Relaxed structures from a DFT study of interstitial O at the perfect basal screw dislocation in AlN (P63mc)

They can include metastable forms and reference structures, such as a clean host or a free molecule. Learned potentials proposed many of the starting structures, and made any amorphous part.

The defect in the dipole's cell (Al288N288O), relaxed in r2SCAN:
577
Lattice="16.2484 -14.9327 1.5532 16.1962 14.9327 -1.5536 0 0 12.4276" pbc="T T T"
N 22.725 7.168 -0.622
Al 10.13 7.759 -0.621
Al 22.725 5.266 -0.515
N 11.927 7.177 -0.452
Al 20.932 7.767 -0.457
Al 11.936 10.23 -0.48
Al 11.943 5.281 -0.391
N 17.327 7.178 -0.359
Al 15.533 7.765 -0.363
N 15.534 9.66 -0.375
N 20.938 9.666 -0.447
Al 17.327 10.252 -0.36
N 15.54 4.687 -0.275
N 20.931 4.696 -0.339
Al 17.331 5.282 -0.278
N 17.324 12.148 -0.297
Al 15.53 12.736 -0.287
N 11.927 2.189 -0.159
Al 20.916 2.794 -0.181
N 17.321 2.196 -0.097
Al 15.532 2.789 -0.12
N 15.559 -0.297 0.129
Al 17.346 0.298 0.108
N 20.95 -0.301 0.191
Al 11.958 0.288 0.166
N 3.774 2.197 0.174
Al 29.045 2.789 0.181
N 17.353 -2.784 0.293
Al 15.56 -2.194 0.272
Al 22.732 0.31 0.268
N 11.962 -2.798 0.367
Al 20.955 -2.2 0.379
N 10.199 -0.31 0.359
Al 10.176 -2.194 0.514
Al 7.443 2.785 0.509
N 10.163 -5.275 0.644
Al 22.755 -4.688 0.607
N 22.743 -2.793 0.571
N 7.441 4.68 0.57
Al 25.435 5.248 0.67
N 26.382 -5.274 0.889
Al 6.536 -4.674 0.949
Al 9.225 5.269 0.941
N 9.214 7.167 0.918
Al 23.642 7.76 0.905
N 6.523 -2.775 0.97
Al 26.398 -2.239 0.981
N 26.41 -0.373 1.009
N 23.636 4.706 1.052
N 20.023 7.185 1.114
Al 12.836 7.763 1.111
N 12.839 9.654 1.085
Al 20.025 10.254 1.121
N 28.188 -2.816 1.154
Al 4.731 -2.2 1.173
N 25.196 2.063 1.166
N 9.178 2.185 1.235
N 12.849 4.685 1.19
Al 20.021 5.289 1.211
N 14.632 7.175 1.19
Al 18.227 7.769 1.186
N 18.23 9.665 1.186
Al 14.63 10.248 1.177
N 14.629 12.144 1.249
Al 6.481 0.322 1.302
Al 28.143 0.276 1.328
Al 23.494 2.826 1.287
N 18.231 4.693 1.286
Al 14.64 5.279 1.261
Al 18.226 12.738 1.264
N 4.72 -0.303 1.367
N 31.778 -0.299 1.405
Al 1.118 0.298 1.444
N 14.628 2.194 1.449
N 20.004 2.201 1.419
Al 12.84 2.791 1.38
Al 18.219 2.794 1.434
N 14.64 -12.74 1.661
Al 18.242 -12.138 1.688
N 12.874 -0.304 1.736
N 18.252 -0.295 1.686
Al 14.653 0.294 1.664
Al 20.039 0.305 1.704
N 28.113 2.202 1.73
N 18.258 -10.24 1.835
N 14.66 -2.788 1.842
Al 18.255 -2.193 1.838
Al 4.683 2.803 1.769
N 12.871 -10.248 1.932
Al 14.666 -9.654 1.852
Al 20.049 -9.645 1.92
N 14.658 -7.757 1.918
Al 18.256 -7.164 1.928
N 18.258 -5.269 1.92
Al 14.661 -4.682 1.921
N 20.046 -2.786 1.932
Al 12.867 -2.199 1.892
N 23.664 -0.305 1.94
Al 9.222 0.273 1.904
N 6.437 2.174 1.929
N 20.049 -7.753 2.009
Al 12.866 -7.163 1.995
N 12.868 -5.274 2.007
Al 20.054 -4.683 1.988
N 9.237 -2.78 2.112
Al 23.67 -2.189 2.138
Al 6.506 5.265 2.113
N 9.24 -7.778 2.196
Al 23.667 -7.178 2.22
N 23.671 -5.279 2.182
Al 9.248 -4.679 2.213
Al 26.422 2.921 2.209
N 26.396 4.772 2.201
Al 25.464 -4.69 2.43
Al 25.396 0.432 2.445
N 7.455 -5.268 2.478
N 25.449 -2.799 2.484
Al 7.455 -2.189 2.51
N 10.158 4.679 2.543
N 22.719 7.198 2.492
Al 10.131 7.759 2.487
Al 22.709 5.311 2.612
Al 11.925 10.252 2.623
N 3.821 -2.783 2.726
Al 29.084 -2.197 2.735
N 7.501 -0.294 2.712
Al 11.944 5.28 2.715
N 11.928 7.174 2.655
N 17.327 7.18 2.749
Al 15.532 7.767 2.743
Al 20.924 7.778 2.651
N 15.534 9.662 2.73
N 20.933 9.673 2.66
Al 17.327 10.254 2.746
Al 10.154 2.795 2.775
N 15.539 4.688 2.832
N 20.92 4.71 2.774
Al 17.33 5.284 2.83
N 17.324 12.15 2.808
Al 15.53 12.738 2.818
N 29.086 -0.298 2.864
N 11.928 2.188 2.947
N 22.617 2.194 2.885
N 2.025 -0.296 2.972
Al 3.807 0.307 2.967
Al 30.866 0.29 2.972
N 17.318 2.198 3.011
Al 15.53 2.79 2.987
Al 20.871 2.811 2.959
N 17.341 -12.737 3.216
Al 15.555 -12.142 3.227
N 15.558 -0.296 3.235
Al 17.345 0.3 3.214
N 20.935 -0.302 3.309
Al 11.958 0.287 3.273
N 3.775 2.197 3.28
Al 29.083 2.801 3.289
N 15.566 -10.244 3.389
Al 17.358 -9.649 3.396
N 17.352 -2.783 3.399
Al 15.56 -2.193 3.378
Al 22.708 0.315 3.395
N 20.957 -10.233 3.472
Al 11.989 -9.617 3.52
N 17.354 -7.754 3.473
Al 15.561 -7.163 3.471
N 15.562 -5.269 3.475
Al 17.357 -4.679 3.465
N 11.963 -2.8 3.473
Al 20.952 -2.198 3.487
N 10.199 -0.311 3.465
N 11.965 -7.733 3.561
Al 20.96 -7.169 3.578
N 20.963 -5.272 3.557
Al 11.96 -4.692 3.571
Al 10.177 -2.195 3.62
Al 7.444 2.783 3.616
N 22.753 -7.769 3.749
Al 10.156 -7.176 3.737
N 10.162 -5.275 3.749
Al 22.757 -4.676 3.711
N 22.743 -2.778 3.681
N 25.37 2.307 3.658
N 7.441 4.678 3.676
Al 25.427 5.303 3.794
N 26.383 -5.279 3.997
Al 9.225 5.268 4.047
N 9.214 7.165 4.025
Al 23.636 7.781 4.022
Al 6.534 -4.672 4.055
N 6.523 -2.773 4.075
Al 26.374 -2.152 4.054
N 26.384 -0.258 4.106
N 23.637 4.732 4.155
N 20.02 7.192 4.224
Al 12.836 7.767 4.212
N 12.837 9.66 4.184
Al 20.024 10.257 4.229
N 28.166 -2.786 4.254
Al 4.731 -2.2 4.279
N 9.178 2.184 4.341
Al 23.648 2.825 4.29
N 12.849 4.685 4.297
Al 20.017 5.299 4.325
N 14.631 7.177 4.297
Al 18.225 7.773 4.294
N 18.229 9.667 4.293
Al 14.63 10.251 4.281
Al 6.482 0.321 4.409
Al 28.145 0.303 4.423
N 18.228 4.697 4.395
Al 14.639 5.28 4.368
N 14.628 12.146 4.353
Al 18.226 12.739 4.37
N 4.72 -0.303 4.473
N 31.779 -0.297 4.508
Al 1.119 0.298 4.549
N 19.981 2.201 4.54
Al 12.839 2.791 4.487
Al 18.206 2.798 4.549
N 14.627 2.194 4.557
N 14.658 -12.74 4.764
Al 18.244 -12.137 4.793
N 12.873 -0.304 4.842
N 18.243 -0.297 4.795
Al 14.652 0.294 4.771
Al 20.026 0.307 4.815
N 28.143 2.215 4.819
N 18.259 -10.239 4.94
N 14.661 -2.786 4.948
Al 18.252 -2.194 4.945
Al 4.684 2.803 4.875
N 12.885 -10.235 5.038
Al 14.676 -9.645 4.962
Al 20.05 -9.644 5.025
N 14.663 -7.751 5.027
Al 18.256 -7.163 5.034
N 18.257 -5.269 5.027
Al 14.663 -4.679 5.029
N 20.043 -2.787 5.039
Al 12.867 -2.199 4.998
Al 9.223 0.272 5.011
N 6.438 2.174 5.036
N 20.049 -7.752 5.114
Al 12.872 -7.153 5.108
N 12.87 -5.265 5.119
Al 20.054 -4.682 5.094
N 23.693 -0.282 5.056
Al 26.377 2.862 5.112
N 9.238 -2.779 5.219
Al 23.671 -2.18 5.24
Al 6.506 5.264 5.217
N 9.231 -7.735 5.317
Al 23.67 -7.174 5.324
N 23.677 -5.272 5.286
Al 9.248 -4.679 5.319
N 26.39 4.742 5.294
Al 25.469 -4.671 5.524
N 7.451 -5.252 5.59
N 25.459 -2.767 5.579
Al 7.455 -2.19 5.617
N 10.158 4.68 5.65
N 22.719 7.192 5.605
Al 10.131 7.759 5.588
Al 25.438 0.317 5.688
Al 22.716 5.295 5.714
Al 11.931 10.244 5.728
N 3.822 -2.781 5.833
Al 29.081 -2.193 5.832
N 7.501 -0.294 5.819
Al 11.943 5.281 5.821
N 11.928 7.176 5.759
Al 15.532 7.767 5.849
Al 20.926 7.778 5.761
N 15.534 9.662 5.835
N 20.933 9.674 5.768
N 22.657 2.192 5.934
Al 10.153 2.795 5.882
N 15.538 4.688 5.939
N 20.925 4.709 5.88
Al 17.329 5.286 5.939
N 17.327 7.181 5.857
Al 17.328 10.254 5.853
N 17.326 12.149 5.915
Al 15.533 12.736 5.922
N 29.088 -0.295 5.962
Al 20.902 2.808 6.047
N 2.027 -0.296 6.077
Al 3.808 0.307 6.074
Al 30.87 0.293 6.075
N 11.928 2.188 6.055
N 17.312 2.198 6.123
Al 15.526 2.791 6.096
N 17.348 -12.736 6.322
Al 15.565 -12.141 6.334
N 15.555 -0.296 6.344
Al 17.34 0.299 6.323
N 20.94 -0.303 6.411
Al 11.958 0.287 6.38
N 3.778 2.198 6.387
Al 29.081 2.8 6.376
N 15.572 -10.243 6.496
Al 17.362 -9.647 6.503
N 17.351 -2.784 6.506
Al 15.559 -2.193 6.486
Al 22.707 0.326 6.488
N 20.958 -10.233 6.578
Al 11.98 -9.627 6.624
N 17.357 -7.753 6.58
Al 15.564 -7.161 6.58
N 15.562 -5.268 6.583
Al 17.357 -4.679 6.573
N 11.964 -2.795 6.582
Al 20.953 -2.201 6.591
N 10.199 -0.31 6.573
N 25.393 2.21 6.584
N 11.962 -7.736 6.668
Al 20.96 -7.171 6.684
N 20.963 -5.274 6.663
Al 11.962 -4.685 6.681
Al 10.176 -2.195 6.728
Al 7.443 2.785 6.723
Al 10.159 -7.158 6.848
Al 22.757 -4.681 6.813
N 22.744 -2.782 6.779
N 7.441 4.681 6.783
N 22.753 -7.77 6.852
N 10.165 -5.262 6.861
Al 25.442 5.3 6.879
N 26.384 -5.276 7.096
N 9.215 7.169 7.13
Al 23.638 7.778 7.128
Al 6.532 -4.666 7.165
N 6.522 -2.768 7.184
Al 26.39 -2.193 7.169
Al 9.226 5.269 7.154
N 26.414 -0.307 7.255
N 23.663 4.697 7.252
N 20.022 7.188 7.332
Al 12.837 7.762 7.318
N 12.841 9.653 7.29
Al 20.025 10.255 7.338
N 28.18 -2.796 7.361
Al 4.73 -2.198 7.388
N 9.178 2.185 7.449
Al 23.678 2.79 7.351
N 12.848 4.686 7.404
Al 20.022 5.293 7.431
N 14.632 7.175 7.404
Al 18.227 7.771 7.403
N 18.23 9.666 7.4
Al 14.635 10.246 7.388
Al 6.481 0.321 7.516
Al 28.174 0.283 7.532
N 18.231 4.695 7.502
Al 14.639 5.279 7.475
N 14.639 12.14 7.459
Al 18.225 12.738 7.478
N 4.718 -0.302 7.582
N 31.783 -0.299 7.611
N 19.998 2.198 7.635
Al 12.839 2.791 7.595
Al 1.123 0.298 7.654
N 14.625 2.195 7.666
Al 18.217 2.795 7.651
N 14.663 -12.738 7.866
Al 18.248 -12.137 7.899
N 18.245 -0.298 7.9
Al 14.651 0.294 7.879
Al 20.028 0.304 7.918
N 28.164 2.19 7.903
N 18.26 -10.239 8.048
N 12.873 -0.303 7.951
Al 4.683 2.802 7.984
N 12.887 -10.238 8.141
Al 14.676 -9.647 8.067
Al 20.051 -9.645 8.132
N 14.663 -7.752 8.133
Al 18.256 -7.164 8.142
N 18.256 -5.27 8.134
Al 14.662 -4.681 8.137
N 14.66 -2.787 8.057
N 20.042 -2.791 8.142
Al 12.867 -2.198 8.107
Al 18.252 -2.196 8.051
N 23.709 -0.301 8.148
Al 9.222 0.273 8.118
N 6.437 2.174 8.144
Al 26.396 2.818 8.074
N 20.05 -7.753 8.221
Al 12.87 -7.159 8.215
N 12.869 -5.27 8.228
Al 20.053 -4.687 8.199
N 9.237 -2.777 8.328
Al 23.672 -2.2 8.338
Al 6.506 5.264 8.326
N 9.235 -7.74 8.423
Al 23.667 -7.182 8.429
N 23.672 -5.283 8.388
Al 9.248 -4.676 8.429
N 26.393 4.698 8.37
Al 25.465 -4.695 8.628
N 7.452 -5.255 8.697
N 25.455 -2.8 8.679
Al 7.454 -2.188 8.726
N 22.726 7.172 8.707
Al 10.131 7.759 8.698
Al 25.452 0.279 8.802
N 10.157 4.681 8.757
Al 22.729 5.27 8.811
Al 11.94 10.228 8.838
N 3.821 -2.782 8.942
Al 29.095 -2.208 8.939
N 7.5 -0.293 8.928
Al 11.943 5.281 8.929
N 11.928 7.177 8.867
Al 20.932 7.769 8.867
N 15.535 9.659 8.944
N 20.937 9.668 8.875
N 22.666 2.164 9.028
Al 10.153 2.796 8.99
N 15.54 4.687 9.046
N 20.934 4.699 8.984
Al 17.331 5.283 9.045
N 17.328 7.179 8.964
Al 15.533 7.765 8.957
Al 17.328 10.253 8.961
N 17.325 12.148 9.024
Al 15.532 12.735 9.033
N 29.109 -0.312 9.069
Al 20.913 2.798 9.146
N 2.024 -0.296 9.187
Al 3.806 0.307 9.182
Al 30.884 0.288 9.181
N 11.927 2.19 9.162
N 17.319 2.196 9.227
Al 15.531 2.79 9.202
N 17.352 -12.737 9.427
Al 15.57 -12.141 9.435
Al 17.343 0.298 9.43
N 15.557 -0.297 9.45
N 20.94 -0.314 9.511
Al 11.958 0.289 9.488
N 3.774 2.197 9.496
N 25.414 2.178 9.547
Al 29.099 2.786 9.461
N 15.57 -10.244 9.603
Al 17.361 -9.648 9.611
N 17.352 -2.785 9.614
Al 15.559 -2.194 9.594
Al 22.707 0.297 9.577
N 20.957 -10.233 9.687
Al 11.979 -9.641 9.723
N 17.356 -7.754 9.688
Al 15.563 -7.164 9.688
N 15.562 -5.271 9.691
Al 17.357 -4.68 9.68
N 11.963 -2.799 9.689
Al 20.949 -2.21 9.694
N 10.199 -0.309 9.68
N 11.959 -7.749 9.775
Al 20.958 -7.174 9.792
N 20.959 -5.278 9.77
Al 11.961 -4.69 9.789
Al 10.177 -2.194 9.835
Al 7.442 2.784 9.83
Al 22.753 -4.695 9.915
N 22.738 -2.801 9.873
N 7.44 4.68 9.891
N 22.753 -7.769 9.961
Al 10.16 -7.167 9.955
N 10.164 -5.27 9.969
Al 25.441 5.262 9.973
N 26.384 -5.273 10.208
N 9.214 7.169 10.238
Al 23.643 7.763 10.23
Al 6.534 -4.669 10.272
N 6.522 -2.771 10.292
Al 26.407 -2.255 10.252
N 26.448 -0.375 10.31
Al 9.225 5.269 10.262
Al 23.689 2.757 10.448
N 23.668 4.666 10.355
N 20.023 7.182 10.436
Al 12.838 7.759 10.429
N 12.842 9.649 10.403
Al 20.026 10.252 10.444
N 28.196 -2.815 10.468
Al 4.73 -2.199 10.495
N 12.849 4.687 10.511
Al 20.025 5.288 10.534
N 14.633 7.173 10.511
Al 18.228 7.769 10.508
N 18.231 9.664 10.508
Al 14.634 10.245 10.497
Al 6.481 0.322 10.623
Al 28.196 0.253 10.634
N 9.177 2.185 10.556
N 18.234 4.691 10.607
Al 14.641 5.278 10.582
N 14.634 12.14 10.569
Al 18.226 12.737 10.586
N 4.718 -0.302 10.689
N 31.778 -0.299 10.727
N 20.006 2.191 10.736
Al 12.84 2.792 10.701
Al 1.119 0.297 10.766
N 14.627 2.195 10.771
Al 18.223 2.792 10.756
N 14.676 -12.744 10.967
Al 18.243 -12.139 11.01
N 18.249 -0.299 11.007
Al 14.652 0.294 10.985
Al 20.036 0.298 11.023
N 28.206 2.158 10.988
Al 26.476 2.766 11.004
N 12.873 -0.303 11.057
Al 4.682 2.802 11.091
N 12.879 -10.252 11.247
N 18.258 -10.241 11.156
Al 14.671 -9.652 11.174
Al 20.049 -9.646 11.241
N 14.66 -7.757 11.241
Al 18.256 -7.165 11.249
N 18.257 -5.27 11.242
Al 14.661 -4.684 11.244
N 14.66 -2.789 11.163
Al 12.867 -2.198 11.213
Al 18.254 -2.196 11.159
N 23.685 -0.346 11.24
Al 9.222 0.274 11.225
N 20.049 -7.754 11.329
Al 12.865 -7.17 11.322
N 12.867 -5.279 11.335
Al 20.054 -4.686 11.309
N 20.046 -2.789 11.253
N 6.436 2.174 11.251
N 9.237 -2.779 11.435
Al 23.645 -2.237 11.44
Al 6.506 5.265 11.433
N 9.243 -7.773 11.528
Al 23.668 -7.178 11.539
N 23.672 -5.274 11.499
Al 9.248 -4.677 11.535
N 26.37 4.599 11.481
Al 25.466 -4.688 11.744
N 7.455 -5.267 11.801
N 25.456 -2.777 11.79
Al 7.454 -2.188 11.833
Al 25.465 0.01 11.828
N 10.157 4.681 11.864
N 3.821 -2.785 12.048
N 7.5 -0.293 12.034
Al 29.088 -2.211 12.058
O 25.447 1.831 12.147
Al 10.153 2.796 12.096
N 29.091 -0.312 12.195
N 22.695 2.187 12.158
N 2.025 -0.297 12.294
Al 3.807 0.307 12.289
Al 30.867 0.29 12.298
N 17.342 -12.738 12.54
Al 15.554 -12.146 12.552
N 15.565 -10.248 12.711
Al 17.357 -9.651 12.718
N 20.957 -10.233 12.794
Al 11.966 -9.664 12.836
N 17.355 -7.755 12.794
Al 15.562 -7.166 12.794
N 15.563 -5.272 12.797
Al 17.357 -4.68 12.787
N 11.948 -7.769 12.883
Al 20.958 -7.172 12.899
N 20.961 -5.276 12.878
Al 11.96 -4.688 12.892
N 22.753 -7.769 13.068
Al 10.155 -7.17 13.06
